Simulation summary

When ReTcTe4 [No. 2] is calculated with r2SCAN+rVV10, the exfoliation energy (E_exf) is 21.5 meV/Å^2.
When AsTeBr [No. 156] is calculated with r2SCAN+rVV10, the exfoliation energy (E_exf) is 21.7 meV/Å^2.